Simulation summary

We ran AM05 on CrRu$_{2}$Ga (#225) (lattice fixed to that of CrMn$_{2}$Ga) and found that its lowest optical phonon at the zone centre (negative if imaginary) is 266.3 cm⁻¹. When BaAgZn$_{2}$Ga (#44) is calculated with r2SCAN+SOC, the volume is 22.6 Å³/atom. We ran MS-B86bl on NbAgCu$_{4}$ (#216) and found that its energy of formation is 0.07 eV/atom. We ran DFT (LDA) on Hg2Ag3 (C2/m) and found that its density of states within about 0.2 eV of the Fermi level is 0.246 states/eV per atom. When NaRbTe (#216) is calculated with r2SCAN+rVV10, the theoretical band gap is 2.32 eV. We ran DFT-PBEsol on Ge2AlTaO6 (Pmm2) and found that its energy of formation is -2.15 eV/atom. When Cu$_{2}$MnSiSe$_{4}$ (#121) (+1.6% biaxial strain parallel to (001)) is calculated with DFT-PBEsol, the net moment is 0.62 μB/atom. We ran DFT-HSE06 on Lu$_{3}$AgGa$_{2}$ (#123) and found that its theoretical band gap is 0.00 eV. When V$_{4}$Fe (#87) (at a pressure of 6 GPa) is calculated with DFT-r2SCAN (remark: without LO-TO splitting), the top optical phonon is 349 cm-1. When ScIr$_{2}$In (#123) is calculated with DFT (LDA), the density of states within about 0.2 eV of the Fermi level is 0.185 states/eV per atom and the mean Fermi velocity is 5.740 10⁵ m/s. We ran DFT-HSE06 on strontium zirconate (SrZrO$_{3}$) (#12) and found that its theoretical smallest direct gap is 5.353 eV. When In$_{4}$N$_{2}$PSb (#156) (-3% biaxial strain parallel to (0001)) is calculated with DFT-HSE06, the volume is 21.1 Å³/atom. We ran DFT (LDA) on MnGa (#221) and found that its theoretical band gap is 0.00 eV. When InAl$_{5}$Sb$_{6}$ (#156) is calculated with PET-OMAD-S (machine-learned potential), the energy of formation is -0.10 eV/atom. We ran DFT-PBEsol on zircon scandium vanadate and found that its highest zone-centre vibration of the computed cell is 921.7 cm⁻¹. We ran PET-OMat-S (machine-learned potential) on WRh$_{2}$ (#71) and found that its bulk modulus is 260 GPa. When stannite Cu$_{2}$ZnGeTe$_{4}$ (-4.5% strain applied along the [110] axis) is calculated with MACE-MPA-0 (machine-learned potential), the lowest optical phonon at the zone centre (negative if imaginary) is 47.80 cm⁻¹. When GdSH (P63/mmc) is calculated with DFT-HSE06, the hole mass (harmonic mean over directions) is 0.202 m_e and the largest spin moment on one atom is 6.848 μB. When Zr2InC (R3m) is calculated with AM05, the density of states within about 0.2 eV of the Fermi level is 0.295 states/eV per atom and the mean Fermi velocity is 5.245 10⁵ m/s. We ran DFT-r2SCAN on BaAgCuZn (#160) and found that its volume is 24.4 Å³/atom. When Sn$_{7}$SSe$_{5}$Te (#160) is calculated with PET-OMat-S (machine-learned potential) (remark: without LO-TO splitting), the top optical phonon is 194 cm-1. We ran rVV10 on ScAs$_{3}$S$_{6}$ (#160) (lattice fixed to that of ScAs$_{3}$Se$_{6}$) (remark: without LO-TO splitting) and found that its top optical phonon is 310 cm-1. We ran GW (G₀W₀@r2SCAN) on MgCdS$_{2}$ (#166) and found that its theoretical band gap is 2.84 eV. When KZrAsO$_{5}$ (#15) is calculated with DFT-HSE06, the theoretical band gap is 4.97 eV.